formula & theory & remark & 0 K thermochemical limit for the reaction [eV] \\
\hline
the gas-phase dissociative ionization e⁻ + ZrCl2Br2 → ZrClBr2⁺ + Cl + 2 e⁻ & CCSD(T)//ωB97X-D3(BJ) & not checked against measurements & 12.63 \\
gas-phase dissociative electron attachment e⁻ + TiH(NHMe)3 → TiH(NHMe)2 + NHMe⁻ & B2GP-PLYP-D3(BJ)//ωB97X-D3(BJ) & not checked against measurements & 3.43 \\
AsH$_{2}$⁺ formation from gas-phase AsH$_{2}$Br (e⁻ + AsH$_{2}$Br → AsH$_{2}$⁺ + Br + 2e⁻) & r²SCAN-D4//ωB97X-D3(BJ) & not checked against measurements & 12.29 \\
gas-phase dissociative electron attachment e⁻ + MoCp(allyl) → MoCp⁻ + allyl & PBE0-D3(BJ)//ωB97X-D3(BJ) & not checked against measurements; a ground state's spin is unsure & 2.64 \\
the gas-phase dissociative ionization e⁻ + In(vinyl)2 → In(vinyl) + C2H3⁺ + 2 e⁻ & ωB97M-V//ωB97X-D3(BJ) & not checked against measurements & 9.87 \\
the gas-phase dissociative ionization e⁻ + Ge(NMe2)2 → Ge(NMe2) + NMe2⁺ + 2 e⁻ & PBE0-D3(BJ)//ωB97X-D3(BJ) & not checked against measurements; a ground state's spin is unsure; the ion is taken intact, though it has a lower isomer & 11.45 \\
gas-phase dissociative ionization e⁻ + AlPhCl → AlCl + Ph⁺ + 2 e⁻ & PBE0-D3(BJ)//ωB97X-D3(BJ) & not checked against measurements & 10.22 \\
electron-impact ion-pair formation from gas-phase ReO$_{2}$Cl$_{2}$ giving ReOCl$_{2}$⁺ and O⁻ & B2GP-PLYP-D3(BJ)//ωB97X-D3(BJ) & not checked against measurements; a ground state's spin is unsure & 13.59 \\
dissociative electron attachment to gas-phase SbOBr yielding SbBr⁻ + O & r²SCAN-D4//ωB97X-D3(BJ) & not checked against measurements & 2.96 \\
the gas-phase dissociative ionization e⁻ + Ni(CO) → Ni⁺ + CO + 2 e⁻ & ωB97M-V//ωB97X-D3(BJ) & not checked against measurements; unsure, as CCSD(T) disagrees & 8.79 \\
gas-phase DEA reaction GeF$_{2}$I$_{2}$ + e⁻ → GeF$_{2}$I + I⁻ & CCSD(T)//ωB97X-D3(BJ) & not checked against measurements & -0.39 \\
gas-phase reaction e + BOI → BO + I⁺ + 2e & PBE0-D3(BJ)//ωB97X-D3(BJ) & not checked against measurements & 14.02 \\
gas-phase dissociative ionization e⁻ + CoCp(CO)(NH3) → CoCp(NH3)⁺ + CO + 2 e⁻ & ωB97M-V//ωB97X-D3(BJ) & not checked against measurements; a ground state's spin is unsure & 6.76 \\
electron-impact ion-pair formation from gas-phase Mo(O)H giving MoH⁺ and O⁻ & ωB97M-V//ωB97X-D3(BJ) & not checked against measurements; unsure, as CCSD(T) disagrees & 11.81 \\
dissociative electron attachment to gas-phase ReOF$_{5}$ yielding ReF$_{5}$⁻ + O & ωB97M-V//ωB97X-D3(BJ) & not checked against measurements; far from the other functionals & 1.21 \\
the gas-phase dissociative ionization e⁻ + WF2Cl4 → WF2Cl3⁺ + Cl + 2 e⁻ & B2GP-PLYP-D3(BJ)//ωB97X-D3(BJ) & not checked against measurements & 11.04 \\
the gas-phase dissociative electron attachment e⁻ + Ge(vinyl)3 → Ge(vinyl)2⁻ + C2H3 & B2GP-PLYP-D3(BJ)//ωB97X-D3(BJ) & not checked against measurements & 1.40 \\
gas-phase ion-pair formation e⁻ + SbMe → Sb⁺ + CH3⁻ + e⁻ & r²SCAN-D4//ωB97X-D3(BJ) & not checked against measurements; an atom's spin-orbit lowering may be too small & 10.99 \\
gas-phase dissociative ionization e⁻ + Zr(OMe)2 → Zr(OMe)⁺ + OCH3 + 2 e⁻ & r²SCAN-D4//ωB97X-D3(BJ) & not checked against measurements; a ground state's spin is unsure & 10.63 \\
dipolar dissociation (DD) channel e⁻ + TiCl(NH$_{2}$)$_{2}$ → [NH$_{2}$]⁻ + [TiCl(NH$_{2}$)]⁺ + e⁻ (gas phase) & B2GP-PLYP-D3(BJ)//ωB97X-D3(BJ) & not checked against measurements & 10.53 \\
gas-phase DEA reaction GeHFCl$_{2}$ + e⁻ → GeHCl$_{2}$ + F⁻ & CCSD(T)//ωB97X-D3(BJ) & not checked against measurements & 2.03 \\
MoO$_{2}$⁺ formation from gas-phase MoO$_{2}$Cl (e⁻ + MoO$_{2}$Cl → MoO$_{2}$⁺ + Cl + 2e⁻) & ωB97M-V//ωB97X-D3(BJ) & not checked against measurements & 13.17 \\
gas-phase reaction e + GeHF$_{2}$ → GeF$_{2}$ + H⁺ + 2e & ωB97M-V//ωB97X-D3(BJ) & not checked against measurements & 14.38 \\
the gas-phase ion-pair formation e⁻ + MoCpMe(CO) → MoCp(CO)⁺ + CH3⁻ + e⁻ & r²SCAN-D4//ωB97X-D3(BJ) & not checked against measurements; a ground state's spin is unsure & 8.96 \\